zinc-blende Si0.5Ge0.5, oxygen–gallium complex (O_i–Ga_Si), -1 charge state in the ordered alloy
functional: DFT (r2SCAN)
remark: such values missed their lab check; one k-point can split like atoms by about 0.3 eV
initial-state Ge 2p binding-energy shift from the perfect crystal (one atom 4.6 Å from the defect's centre): -0.46 eV
initial-state Ge 2p binding-energy shift from the perfect crystal (mean over 2 atoms 4.7 Å from the defect's centre): -0.15 eV
initial-state Si 2p binding-energy shift from the perfect crystal (mean over 2 atoms 5.2 Å from the defect's centre): -0.14 eV

α-quartz GeO2, hydrogen–fluorine complex (H_i–F_O), defect charge of 0
functional: DFT (r2SCAN)
remark: such values missed their lab check
initial-state Ge 2p binding-energy shift from the perfect crystal (one atom 1.9 Å from the defect's centre): -0.41 eV
initial-state Ge 2p binding-energy shift from the perfect crystal (one atom 2.0 Å from the defect's centre): 0.25 eV
initial-state O 1s binding-energy shift from the perfect crystal (one atom 2.7 Å from the defect's centre): 0.21 eV
initial-state O 1s binding-energy shift from the perfect crystal (mean over 2 atoms 2.8 Å from the defect's centre, the lower in value of 2 sorts there): -0.20 eV
initial-state O 1s binding-energy shift from the perfect crystal (one atom 2.8 Å from the defect's centre, the higher in value of 2 sorts there): 0.18 eV
initial-state O 1s binding-energy shift from the perfect crystal (one atom 3.0 Å from the defect's centre): 0.10 eV

Ge, fluorine–tin complex (F_i–Sn_Ge), using measured cell parameters, net charge +1
functional: DFT (r2SCAN)
remark: such values missed their lab check; one k-point can split like atoms by about 0.3 eV
initial-state Ge 2p binding-energy shift from the perfect crystal (one atom 2.6 Å from the defect's centre): 0.05 eV
initial-state Ge 2p binding-energy shift from the perfect crystal (one atom 2.8 Å from the defect's centre): 0.76 eV
initial-state Ge 2p binding-energy shift from the perfect crystal (one atom 2.9 Å from the defect's centre): 0.10 eV
initial-state Ge 2p binding-energy shift from the perfect crystal (one atom 3.0 Å from the defect's centre): 0.12 eV
initial-state Ge 2p binding-energy shift from the perfect crystal (mean over 2 atoms 3.8 Å from the defect's centre): 0.24 eV
initial-state Ge 2p binding-energy shift from the perfect crystal (mean over 2 atoms 3.9 Å from the defect's centre): 0.16 eV